At the DFT-r2SCAN level, a Zn atom (bonded to 5 O; 3.91 Å from the defect) at an O vacancy (charge 0; the missing O was bonded to 1 In, 1 Ga and 2 Zn; nearest metals Ga at 1.7 Å, Zn at 1.9 Å, Zn at 2.0 Å, In at 2.9 Å and Ga at 3.2 Å) in In-Ga-Zn oxide (amorphous, 4:2:3 metal atomic ratio) (remark: not checked against measurements; a learned potential made the glass; with the core hole its sign may differ) shows an initial-state Zn 1s binding-energy shift (relative to its element's mean in the defect-free film) of 0.12 eV and an initial-state Zn 1s binding-energy shift (relative to the same atom without the defect) of 0.02 eV. At the LC-ωPBE-D3(BJ)/SMD//B3LYP-D4 level, the aqueous cleavage of the Si-N bond of Si(NHSiH3)3-NH2 (a cluster model of silicon nitride) by water (helped by H2SO4) (3 further explicit waters, etchant at 1 mol/L, its parts already together, associative path) (remark: this method missed its lab check; in ωB97M-V/SMD it lies below a neighboring minimum, so is no barrier from that side) shows a Gibbs energy of the third transition state relative to the separated reactants (H transfer, 25 °C) of -19.7 kJ/mol. At the DFT-r2SCAN level, Li on Ga's site in wurtzite GaN [P63mc] (net spin 3 μB at charge +1 and 2 μB at charge 0) (remark: the same atoms are lower as another defect; the spin is unsure; one charge would lose its carrier to a band; such energies were too low in their lab check) shows a vertical emission energy if radiative (electron capture at charge +1) of 2.26 eV and a vertical photoionization energy (hole release from charge +1) of 0.11 eV. According to harmonic transition-state theory on rev-vdW-DF2, the reaction NH3* → NH2* + H* on Ru(0001) precovered with 1.3 dmpd per nm² (1.59 nm² cell, dmpd: 2,4-dimethylpentadienyl) (remark: this method missed its lab check on clean surfaces' barriers) has a log10 of the forward rate constant in s⁻¹ (200 °C) of 3.5, a log10 of the forward rate constant in s⁻¹ (300 °C) of 5.1, a log10 of the forward rate constant in s⁻¹ (400 °C) of 6.3 and a log10 of the backward rate constant in s⁻¹ (300 °C, per site at unit coverages) of 2.0. At the RPBE-D3//r²SCAN+rVV10 level, EtOH adsorbed on Si(100)-(2×1), with one OH and one H on each dimer, and every OH on the same side of the row (coverage 0.85 per nm², intact) (remark: not checked against measurements) shows an adsorption energy (negative if bound) of -0.70 eV. According to harmonic transition-state theory on RPBE//rev-vdW-DF2, the O-transfer step from adsorbed N₂O to the Rh(111) surface, N₂O* → N₂* + O* has a log10 of the backward rate constant in s⁻¹ (300 °C, per site at unit coverages) of -10.8 and a log10 of the reaction probability per collision from the gas (300 °C) of -6.0. At the RPBE on r²SCAN geometries level, W interstitial in a-Ru₃₇Ta₃₇N₂₆ (relaxed from the largest voids, mean over sites) (remark: the same calculation in r2SCAN missed its lab check; a learned potential made the glass; single hops understate the barrier to diffusion) shows a barrier of the easiest single hop of 1.57 eV and a solution energy at the easiest hop's saddle (against bulk W) of 2.82 eV. According to HSE06 (relaxed in HSE06), V_O defect in amorphous InGaZnO₄ generated with a cooling rate of 270 K/ps (168-atom sample no. 3) (remark: a learned potential made the glass; not checked against measurements; corrected for the glass's own relaxation) has a long-range migration barrier from the deepest site (charge +2) of 1.33 eV. According to optB88-vdW//rev-vdW-DF2, the reaction NiCp2* → Ni(Cp)* + (Cp)* on Ni/Si-terminated NiSi(111) precovered with 1.9 (Cp) per nm² (1.54 nm² cell) (remark: the same calculation in rev-vdW-DF2 missed its lab check on clean surfaces' barriers; DFT didn't follow the whole path; the clean surface's value is doubtful) has an energy of the transition state less that on the clean surface, both relative to the gas of 0.23 eV. At the B2GP-PLYP-D3(BJ)//ωB97X-D3(BJ) level, the electron-impact fragmentation of TeOF₃ gas into the cation TeF₃⁺ and the atomic anion O⁻ (remark: not checked against measurements) shows a thermochemical threshold energy at 0 K of 9.91 eV. At the r²SCAN+rVV10 level, one Ta atom on free-standing monolayer 1H-MoSe2 with two Se vacancies, one in each face and as close as they can be (at the transition state for passing through) shows a distance from the sheet's mid-plane of 0.01 Å, a Bader charge of Ta of 1.28 e, a Hirshfeld moment of Ta of 0.18 μB, a net spin moment of 1 μB, a shortest Ta-Se distance of 2.43 Å and a shortest Ta-Mo distance of 2.52 Å. According to HSE06 (partly with r²SCAN force constants) + T-matrix and Boltzmann transport, a Mg-on-Be substitution (MgBe) in wurtzite BeO [P6₃mc] (charge -2, no free-carrier scattering, 1e20 defects/cm³) (remark: the same calculation in r2SCAN missed its lab check on dopants that give free carriers) has a mean phonon-defect scattering rate from the mass change alone (3 THz) of 0.15 ns⁻¹, a mean phonon-defect scattering rate from the mass change alone (4 THz) of 0.54 ns⁻¹, a mean phonon-defect scattering rate from the mass change alone (6 THz) of 4.0 ns⁻¹, a mean phonon-defect scattering rate from the mass change alone (8 THz) of 25 ns⁻¹, a mean phonon-defect scattering rate from the mass change alone (12 THz) of 45 ns⁻¹ and a mean phonon-defect scattering rate from the mass change alone (16 THz) of 65 ns⁻¹. At the rev-vdW-DF2//r²SCAN+rVV10 level, the reaction O-H* + Hf(MeCp)2Me2 → O-Hf(MeCp)Me2* + MeCpH (Hf(MeCp)2Me2 = dimethylbis(methylcyclopentadienyl)hafnium) at a full inhibitor layer of butanethiol (bound by BuSH + OH* → C4H9S* + H2O; 3.3 per nm²) on amorphous HfO₂ with 6.7 OH/nm² (1.19 nm² cell) (remark: not checked against measurements; a surface atom is drawn up, over an unknown barrier; one patch of a glass that a learned potential made; the separated products may be too high) shows a reaction energy (from the separated reactants to the separated products) of 1.11 eV. At the HSE06 on r²SCAN+rVV10 geometries level, a free-standing (001) slab of polar orthorhombic (Pca21) Hf₀.₅Zr₀.₅O₂ with 2 cation layers (polar axis c, Hf and Zr in alternate planes, bare, faces named by its polarization as cut) (remark: not checked against measurements; the film left that phase as it relaxed, and what it became depends on the search) shows an excess energy per surface area (mean of both faces, relative to the crystal) of 1.207 J/m², an energy relative to the bulk monoclinic (P21/c) phase of 1063.0 meV per cation and a vacuum level at the polarization's positive face minus that at its negative face of 0.00 eV. At the CCSD(T)//ωB97X-D3(BJ) level, the gas-phase electron-impact dissociative ionization e + TaO₂H → Ta(O)H⁺ + O + 2e (remark: not checked against measurements; a ground state's spin is unsure) shows a thermochemical threshold energy at 0 K of 14.96 eV. At the optB88-vdW//r²SCAN+rVV10 level, the reaction MoCl5 → MoCl5* (between the inhibitors) at a full inhibitor layer of butanethiol (bound by BuSH → C4H9S* + ½ H2; 6.1 per nm²), less one molecule per cell, on clean Cu(111) surface (1.48 nm² cell) (remark: not checked against measurements; the top may be a constrained point on the way into the layer) shows a transition-state energy (relative to the separated reactants) of -1.14 eV. According to r²SCAN+rVV10, a free-standing (100) film of 8 cation layers cut from rock salt (Fm-3m) MgO (2×2 cell, with 2 × (O replaced by 2 F) on each face per 35 Å² cell) (remark: not checked against measurements) has a mean cation Bader charge in cation layer 1 (counted from the surface, mean of both faces) of 1.67 e, a mean cation Bader charge in cation layer 2 (counted from the surface, mean of both faces) of 1.68 e, a mean cation Bader charge in cation layer 3 (counted from the surface, mean of both faces) of 1.67 e and a mean cation Bader charge in cation layer 4 (counted from the surface, mean of both faces) of 1.67 e. At the r²SCAN+rVV10//rev-vdW-DF2 level, Si3H8 adsorbed on Si-terminated hexagonal MoSi2(10-11) (remark: the same calculation in rev-vdW-DF2 missed its lab check) shows an adsorption energy (negative if bound) of -0.48 eV and a formation energy (against SiH4(g) and H2(g)) of -0.30 eV. At the harmonic transition-state theory on r²SCAN+rVV10//rev-vdW-DF2 level, the conversion of adsorbed RhH(CO)₂ and adsorbed hydrogen into adsorbed Rh(CO)₂ and adsorbed H₂ on Al/Rh-terminated RhAl(110) (remark: the same calculation in rev-vdW-DF2 missed its lab check on barriers) shows a log10 of the forward rate constant in s⁻¹ (200 °C, per site at unit coverages) of -9.7, a log10 of the forward rate constant in s⁻¹ (300 °C, per site at unit coverages) of -5.4, a log10 of the forward rate constant in s⁻¹ (400 °C, per site at unit coverages) of -2.3 and a log10 of the backward rate constant in s⁻¹ (300 °C, per site at unit coverages) of -5.2. According to r²SCAN + T-matrix and Boltzmann transport, Na on C's site in 3C-SiC [F-43m] (charge +3, Na relaxed off the site, no free-carrier scattering, 1e20 defects/cm³, 300 K, relaxation-time approximation) (remark: this method missed its lab check on dopants that give free carriers; the defect's scattering is probably a little low; rough, as an atom is too loosely held to be harmonic) has a phonon frequency (below which 50% of the heat is carried) of 5.7 THz and a phonon mean free path (below which 50% of the heat is carried) of 120 nm. At the HSE06-D3(BJ)//r²SCAN+rVV10 level, the reaction [C6H6N]* + WCl5 → Cl* + [C6H6N]WCl4 at a full inhibitor layer of aniline (bound by aniline + OH* → C6H6N* + H2O; 4.5 per nm²) on amorphous Al₂O₃ with 7.2 OH/nm² (1.11 nm² cell) (remark: not checked against measurements; one patch of a glass that a learned potential made; the slab has a lower form) shows a reaction energy (from the separated reactants to the adsorbed products) of -1.01 eV and a reaction energy (from the separated reactants to the separated products) of -0.78 eV. According to RPBE at r²SCAN's lattice, the F-C pair (FO–CSi) in low quartz (SiO₂) (charge 0, C1 symmetry, local vibrational mode: the 3rd highest of 4, in a phonon gap) (remark: its lab check passed, but had no case like this; may lie within the host's longitudinal optical band) has a harmonic wavenumber of 880 cm-1. At the RPBE//rev-vdW-DF2 level, the surface dissociation step H₂(ad) → 2 H(ad) on iridium(111) with a pre-existing fluorine coverage of 7.8 atoms per nm² (1.03 nm² cell) (remark: an adsorbed state may be short-lived) shows an activation barrier from the adsorbed reactant of 0.09 eV. At the HSE06 on r²SCAN geometries level, a Ga atom (bonded to 4 O; 3.42 Å from the defect) at interstitial H (charge +1; as a hydroxyl; nearest metals Ga at 2.2 Å, Ga at 2.3 Å, Ga at 2.6 Å, Ga at 2.8 Å and Ga at 3.4 Å) in amorphous Ga-Zn oxide (Ga:Zn = 2:1) (remark: such values missed their lab check; a learned potential made the glass) shows a quadrupole coupling C_Q of ⁷¹Ga of 16.0 MHz. According to PBE0-D3(BJ)//ωB97X-D3(BJ), the gas-phase electron-impact dissociative ionization TaOCl₂ + e⁻ → Cl⁺ + TaOCl + 2e⁻ (remark: not checked against measurements; a ground state's spin is unsure; lacks the spin-orbit correction) has a thermochemical threshold energy at 0 K of 18.31 eV. According to optB88-vdW//rev-vdW-DF2, the decomposition of surface-bound CH₃CH to surface-bound CH₃ and CH on silicon-terminated NbSi₂(10-12) (remark: the same calculation in rev-vdW-DF2 missed its lab check) has an activation barrier from the adsorbed reactant of 1.79 eV. At the DFT-HSE06 level, SrAu₂Ga₂ [P4/nmm] (r2SCAN structure) shows a product ρλ of resistivity and mean free path (constant mean free path, along a) of 10.8 ×10⁻¹⁶ Ω m², a product ρλ of resistivity and mean free path (constant mean free path, along c) of 28.1 ×10⁻¹⁶ Ω m² and a product ρλ of resistivity and mean free path (constant mean free path, from the conductivity's mean over directions) of 13.6 ×10⁻¹⁶ Ω m². At the r²SCAN+rVV10 level, one Ag atom on free-standing pristine monolayer h-BN, at 6% biaxial tension (remark: not checked against measurements) shows a barrier to pass through the sheet from where it lands of 6.03 eV. At the DFT-HSE06 level, Zr6CoAs2 [P-62m] (r2SCAN structure) shows a ballistic conductance per area (across the (0001) plane) of 0.764 ×10¹⁵ S/m², a ballistic conductance per area (across the (10-10) plane) of 0.235 ×10¹⁵ S/m², a ballistic conductance per area (across the (11-20) plane) of 0.236 ×10¹⁵ S/m² and a ballistic conductance per area (across the (10-11) plane) of 0.685 ×10¹⁵ S/m². At the CCSD(T)//ωB97X-D3(BJ) level, the gas-phase dissociation SnHMe → SnMe + H (remark: not checked against measurements) shows a bond dissociation energy at 0 K of 2.60 eV. According to DFT (LDA), polar orthorhombic (Pca21) ZrO2 with Ce on 3.12% of the cation sites (stress-free, one quasi-random Zr31CeO64 cell) (remark: not checked against measurements) has a Hill bulk modulus of 224 GPa and a Hill shear modulus of 108 GPa. At the ωB97M-V/SMD//B3LYP-D4 level, Si–N bond cleavage in Si(NH₂)₂(OH)-NHSiH₃ (a silicon nitride cluster model) by HF₂⁻ with NH₄⁺ in aqueous solution (3 further explicit waters, etchant at 1 mol/L, its parts already together, associative path) (remark: this method missed its lab check; probably overstates the barrier, as another protonated group would leave first; ωB97M-V's Si-N barriers are far below those from measured etch rates) shows a Gibbs energy barrier at 25 °C (largest rise from the reactants or any minimum reached first) of 41.1 kJ/mol and a log10 of the Eyring rate per bond in s⁻¹ (25 °C, 1 mol/L of preassociated etchant) of 5.6.